Compound & System & Method & Remark & Shear DW width (FK model) [nm] \\
\hline
WSSe/WSSe bilayer whose lower layer has its S side up and upper layer its S side down (Se-W-S then S-W-Se from the bottom), sliding from AbA BcB to AbA CaC & biaxial strain of -2%, stacking sequence read from the bottom up, capital letters denote anions & rev-vdW-DF2 & the same calculation in r2SCAN+rVV10 missed its lab check; sensitive to the choice of valence shells & 4.35 \\